Within r²SCAN, the (110) face of Mo₄W₃ (C2/m) (12.9 Å thin film) is found to have an average nearest-neighbor distance of 2.645 angstrom, a slab thickness between the outermost nuclei of 12.03 angstrom and a shortest nearest-neighbor distance of 2.541 angstrom.
Within HSE06, the (101̄0) face of PoZr (P6₃/mmc) (9.8 Å thin film) (remark: doubtful: it includes the strain energy of another functional's geometry) is found to have a surface energy γ of 0.58 J m⁻².
Within PBEsol, an In-for-Sn substitution in F₆SnSr (R3̄) (1 of 4 replaced) is found to have a theoretical largest gap near E_F of 5.643 eV and a theoretical energy gap between occupied and unoccupied states of 0.000 eV.
Within N12, a neutral Pt-on-Fe antisite in TiMnFePt (F-43m) (32-atom cell) is found to have an average DOS within approximately ±0.4 eV of the Fermi level of 0.755 states/eV per atom, a spin polarisation of the electronic states near the Fermi level of 2.43 %, a M_tot per cell of 39.07 μB and a largest local spin magnetic moment μ_spin of 3.300 μB.
A Pd-for-Ag substitution in AgAu₂CuSn₂ (C2/m) (1 of 6 replaced) was studied in PBEsol, where its average DOS within approximately ±0.4 eV of the Fermi level equals 0.322 states/eV per atom.
Within r²SCAN, neutral antisite Ga on the Zn sublattice in Ga₃LaZn (I4mm) (25 atoms/cell) is found to have an average DOS within approximately ±0.4 eV of the Fermi level of 0.255 states/eV per atom.
Within optB86b-vdW, the (100) surface of Li2PbGeSe4 (I-42m) (10.3 Å film) is found to have an EA of 4.39 eV.
Within HSE06, the (001) face of NaCl-type plutonium monoantimonide (12.3 Å thin film) is found to have a total magnetic moment per atom of 2.50 Bohr magnetons per atom.
Within vdW-DF2, Cu3Nb2O8 (P-1) (remark: not the ground state) is found to have a total magnetic moment per atom of 0.14 Bohr magnetons per atom.
Mg₃Zr₂ (R3̄m) was studied in HISS, where its average DOS within approximately ±0.4 eV of the Fermi level equals 0.479 states/eV per atom.
The (101̄0) face of Au₅Cu (P6̄2m) (17.0 Å thin film) was studied in optB88-vdW, where its average DOS within approximately ±0.2 eV of the Fermi level equals 0.304 states/eV per atom.
The (11-20) surface of RuCoNi2 (P-6m2) (7.6 Å film) was studied in PBEsol, where its WF equals 4.64 eV.
Within r²SCAN, SrMg2Zn2 (I4/mmm) is found to have a formation energy per atom of -0.18 eV/atom.
Within r²SCAN, CdSe₅Sn₄ (I4/mmm) is found to have a formation energy per atom of -0.45 eV/atom.
The (100) surface of CsAgCl2 (P4/nmm) (5.0 Å film) was studied in HSE06, where its ionisation energy equals 6.63 eV.
Within vdW-DF3-opt1, the (110) surface of NiBi2 (Pa-3) (4.6 Å film) is found to have a WF of 4.28 eV.
Within PBEsol, the (101) face of ordered In₀.₅Ga₀.₅Te (I4/mcm) (13.0 Å thin film) is found to have a surface energy γ of 0.40 J m⁻².
The (001) face of K₂Se₄TlV (I4̄2m) (15.3 Å thin film) was studied in PBEsol, where its ionisation energy equals 5.41 eV.
The (010) face of ordered W₀.₅Mo₀.₅Ge₂ (Cmmm) (8.2 Å thin film) was studied in HSE06, where its theoretical bandgap energy equals 0.00 eV.
Within vdW-DF, an As-for-Te substitution (site 1 of 2) in S₄Te₂W₃ (Cm) (1 of 6 replaced) (remark: doubtful: it includes the strain energy of another functional's geometry) is found to have an energy of substitution of 0.35 eV.
Within r²SCAN, the (110) surface of MgLa2O4 (Cmce) (7.5 Å film) is found to have a surface energy γ of 1.39 J m⁻².
An Ag-for-Ni substitution (site 3 of 5) in Ni₅Pt₃ (R3m) (5% Ag-doped) was studied in r²SCAN, where its average DOS within approximately ±0.4 eV of the Fermi level equals 0.865 states/eV per atom, its spin polarisation of the electronic states near the Fermi level equals -61.00 % and its largest local spin magnetic moment μ_spin equals 1.071 μB.
The (010) face of Ca₃Ga₂Ge₂ (Immm) (4.4 Å thin film) was studied in LDA, where its WF equals 2.74 eV.
The (11-20) surface of SrHfP2 (R3m) (11.5 Å film) was studied in HSE06, where its theoretical bandgap energy equals 0.41 eV.